DFT results

MnAl (manganese aluminum) (#123)
functional: DFT-HSE06
electronic density of states near the Fermi level (within about 0.4 eV): 0.443 states/eV per atom
degree of spin polarisation around E_F: -44.95 %
maximum atom-resolved spin moment: 3.507 Bohr magnetons
lab value: MnAl (τ, P4/mmm): ordered moment 1.94 μB (for Mn)

Co8MoTaTi2 (#25)
functional: vdW-DF2
electronic density of states near the Fermi level (within about 0.4 eV): 1.630 states/eV per atom
degree of spin polarisation around E_F: -7.53 %
maximum atom-resolved spin moment: 0.327 Bohr magnetons

Al2CuYZn (#107), neutral antisite Al on the Y sublattice, cell size N_atoms = 25
functional: BLYP
remark: doubtful: the average over energy may be far from the value at the Fermi level itself, and can even change the other way
electronic density of states near the Fermi level (within about 0.4 eV): 0.369 states/eV per atom

HfPd3SeTe7 (#156), S atom occupying a Te lattice site (site 2 of 7), 1-in-21 replacement
functional: DFT-r2SCAN
electronic density of states near the Fermi level (within about 0.4 eV): 0.402 states/eV per atom

Ag2Au2Sr (#139)
functional: DFT-PBEsol
electronic density of states near the Fermi level (within about 0.4 eV): 0.340 states/eV per atom

Cu3AsSe4 (P-43m)
functional: optPBE-vdW
electronic density of states near the Fermi level (within about 0.4 eV): 0.477 states/eV per atom

Au (gold) (#229), Co at a substitutional site, dopant: Co, 3.12%
functional: DFT-PBEsol
electronic density of states near the Fermi level (within about 0.4 eV): 0.372 states/eV per atom
degree of spin polarisation around E_F: -24.62 %
total spin moment per cell: 1.772 Bohr magnetons
maximum atom-resolved spin moment: 1.848 Bohr magnetons

anti-ThCr2Si2-type BiLa2O2, Ti atom occupying a La lattice site, 1-in-10 replacement
functional: r²SCAN-L
electronic density of states near the Fermi level (within about 0.4 eV): 0.266 states/eV per atom

CaPt2AlSi (P4/nmm)
functional: DFT-HSE06
electronic density of states near the Fermi level (within about 0.4 eV): 0.450 states/eV per atom

ZrTa3C4 (I4/mmm), neutral C vacancy (next to 5 Ta and 1 Zr), 40-atom cell
functional: DFT-PBEsol
electronic density of states near the Fermi level (within about 0.4 eV): 0.302 states/eV per atom

Hf2NbO8Ti (#35), neutral Hf vacancy (site 1 of 2), cell size N_atoms = 24
functional: OFR2
remark: doubtful: a missing or small moment may come from starting with too little spin, or none
electronic density of states near the Fermi level (within about 0.4 eV): 0.371 states/eV per atom
total spin moment per cell: 0.000 Bohr magnetons
maximum atom-resolved spin moment: 0.000 Bohr magnetons

As2Bi3SbY6 (#2), neutral antisite Sb on the As sublattice, cell size N_atoms = 36
functional: MS0
electronic density of states near the Fermi level (within about 0.4 eV): 0.155 states/eV per atom

LaY14Zr (#123)
functional: DFT (LDA)
electronic density of states near the Fermi level (within about 0.4 eV): 1.608 states/eV per atom

ZrPt6Zn5 (C2/m)
functional: DFT-r2SCAN
electronic density of states near the Fermi level (within about 0.4 eV): 0.238 states/eV per atom

CoFe7 (#47), neutral Fe vacancy (site 4 of 5), cell size N_atoms = 32
functional: r²SCAN+rVV10
electronic density of states near the Fermi level (within about 0.4 eV): 0.629 states/eV per atom
degree of spin polarisation around E_F: -56.93 %
total spin moment per cell: 79.41 Bohr magnetons
maximum atom-resolved spin moment: 2.946 Bohr magnetons

AuCa2Ge4Ir3 (#115), neutral Au vacancy, cell size N_atoms = 40
functional: DFT-PBEsol
electronic density of states near the Fermi level (within about 0.4 eV): 0.511 states/eV per atom

FeMn3Si4 (#146), neutral Si vacancy (next to 1 Fe, 6 Mn and 6 Si), cell size N_atoms = 32
functional: rSCAN
electronic density of states near the Fermi level (within about 0.4 eV): 0.416 states/eV per atom
degree of spin polarisation around E_F: -39.95 %
total spin moment per cell: 32.76 Bohr magnetons
maximum atom-resolved spin moment: 2.738 Bohr magnetons

RuSn2 (#140), W atom occupying a Sn lattice site, dopant: W, 25%
functional: DFT-r2SCAN
electronic density of states near the Fermi level (within about 0.4 eV): 0.550 states/eV per atom

Au7GaSb2Sn2 (#139), neutral antisite Ga on the Sn sublattice, cell size N_atoms = 24
functional: DFT-PBEsol
electronic density of states near the Fermi level (within about 0.4 eV): 0.451 states/eV per atom

HfZrTi3N5 (R3m)
functional: r²SCAN+D3(BJ)-ATM+SOC
electronic density of states near the Fermi level (within about 0.4 eV): 0.380 states/eV per atom

BaGaGe (#194), La atom occupying a Ba lattice site (site 2 of 2), 1-in-12 replacement
functional: HSEsol
electronic density of states near the Fermi level (within about 0.4 eV): 0.344 states/eV per atom

Cu2MgZn10 (#2)
functional: r²SCAN+D3(BJ)
electronic density of states near the Fermi level (within about 0.4 eV): 0.297 states/eV per atom

MoSi2 (moly disilicide) (#62)
functional: BLYP
electronic density of states near the Fermi level (within about 0.4 eV): 0.112 states/eV per atom

MoTa3 (#139), neutral Ta vacancy (site 2 of 3), cell size N_atoms = 32
functional: DFT-HSE06
electronic density of states near the Fermi level (within about 0.4 eV): 0.889 states/eV per atom

CaPPt3 (#12), neutral Pt vacancy (12-fold site), cell size N_atoms = 30
functional: MS-PBEl
electronic density of states near the Fermi level (within about 0.4 eV): 0.356 states/eV per atom

Cu2Pt7 (#162), Fe atom occupying a Cu lattice site, 1-in-6 replacement
functional: DFT-PBEsol
electronic density of states near the Fermi level (within about 0.4 eV): 1.031 states/eV per atom
degree of spin polarisation around E_F: -4.88 %
total spin moment per cell: 4.764 Bohr magnetons
maximum atom-resolved spin moment: 3.330 Bohr magnetons

SnTi2Zn5 (#55), Mo atom occupying a Ti lattice site, 1-in-8 replacement
functional: DFT-r2SCAN
electronic density of states near the Fermi level (within about 0.4 eV): 0.365 states/eV per atom

NiP2 (Pnnm), Co substituting for Ni, 1 in 8
functional: MS1
electronic density of states near the Fermi level (within about 0.4 eV): 0.144 states/eV per atom

CaIrO3 (P6322), Sb substituting for Ir, 1 in 6
functional: MS0
electronic density of states near the Fermi level (within about 0.4 eV): 0.407 states/eV per atom

rock-salt InSe (Fm-3m), Gd substituting for In, 1 in 16
functional: PBEsol+U
electronic density of states near the Fermi level (within about 0.4 eV): 0.426 states/eV per atom
degree of spin polarisation around E_F: 0.73 %
total spin moment per cell: 7.191 Bohr magnetons
maximum atom-resolved spin moment: 6.898 Bohr magnetons

AlCoCuTi (#216), Hf atom occupying a Ti lattice site, 1-in-8 replacement
functional: DFT-HSE06
electronic density of states near the Fermi level (within about 0.4 eV): 0.587 states/eV per atom

Ir3Si (#140), Co atom occupying a Si lattice site, 1-in-8 replacement
functional: DFT-HSE06
electronic density of states near the Fermi level (within about 0.4 eV): 0.411 states/eV per atom
degree of spin polarisation around E_F: 5.07 %
total spin moment per cell: 3.713 Bohr magnetons
maximum atom-resolved spin moment: 2.623 Bohr magnetons